DFT results

r2SCAN predicts that Mn2Fe6AuN9 in R-3m has a crystal density of 6.56 g/cm3, an energy above the convex hull of competing phases of 99 meV per atom, an atomisation energy per atom of 4.63 eV/atom and an electronic DOS g(EF) of 0.17 per eV per atom.
HSE06 predicts that HgCd₃Ta₄O₁₄ in Pmna has a calculated band gap of 3.1 eV.
r2SCAN predicts that LuTa₄Re₃Os₂ in P4/mmm has a ΔEf of -0.5 eV/atom.
r2SCAN+rVV10 gives ordered Hg₀.₅Zn₀.₅Te in I4̄2d a bulk elastic modulus of 48 GPa.
r2SCAN predicts that Zn2Sc3In5Sn2O18 in P3 has a calculated band gap of 2.7 eV.
r2SCAN predicts that Si₅O₂N₂ in P2₁ has a ΔEf of -1.4 eV/atom.
r2SCAN predicts that Mo₆Ni₁₆As₇ in Fm3̄m has a calculated band gap of 0.0 eV.
r2SCAN gives Th₅N₄H₈ in C2/m a cell volume per atom of 13 Å3/atom.
r2SCAN+rVV10 predicts that the (001) surface of Na2Mo3Te4 in P-1 has a specific surface energy of 0.4 J/m^2.
r2SCAN predicts that Ti₃Ag₂Al₄ in P3̄m1 has a crystal density of 5.27 g/cm3, an energy above the convex hull of competing phases of 99 meV per atom, an atomisation energy per atom of 4.05 eV/atom and an electronic DOS g(EF) of 0.59 per eV per atom.
r2SCAN gives Ti2TaPbC2 in P63/mmc a bulk elastic modulus of 163 GPa.
r2SCAN predicts that YPt in P6₃/mmc has a ΔEf of -1.3 eV/atom. In the lab, YPt (phase not stated) shows a formation enthalpy of -208 kJ/mol (298 K, high temperature calorimetry).
r2SCAN predicts that a (202̄5)-oriented Cu₆Ge surface in R3̄m has a specific surface energy of 1.5 J/m^2.
r2SCAN predicts that Sr₃YbO₄ in Pm3̄m has a ΔEf of -3.0 eV/atom.
r2SCAN predicts that MgCr2O7 in R-3m has a crystal density of 2.18 g/cm3, an energy above the convex hull of competing phases of 8 meV per atom and an atomisation energy per atom of 4.89 eV/atom.
r2SCAN+rVV10 predicts that Cs₂Mg₃Te₄ in Ibam has a ΔEf of -1.2 eV/atom.